rev-vdW-DF2 gives a lone sodium adatom on monolayer WS2 (remark: the same calculation in r2SCAN+rVV10 missed its lab check on metal adatoms) an adsorption energy relative to the free atom (negative = bound) of -0.869 eV. r²SCAN on HSE06 geometries predicts that F on O's site next to Zr on Y's site in cubic Y2O3 [Ia-3] (charge -1, spin 1/2, on the Y site with 6 O at a mean 2.28 Å, about C1 symmetry, nucleus: Zr with 5 O at 2.07 to 2.44 Å, part of the defect, 3.94 Å from the atom with the most spin) (remark: hardly checked against measurements for such a metal; the isotropic part lacks core polarization; in a test radical the isotropic part was over 25% off the all-electron value) has an axial hyperfine parameter b of ⁹¹Zr (defined by A∥ = a + 2b) of -0.19 MHz.